Calculated properties

Task: estimate the PBEsol result for Co occupying Al sites at the (211) twin boundary of θ-CuAl2 (areal solute density 1/0.74 nm⁻²) (remark: not checked against measurements).
Answer: E_seg at the most stable segregation site, relative to a substitutional site in bulk CuAl2 (negative if bound) -0.90 eV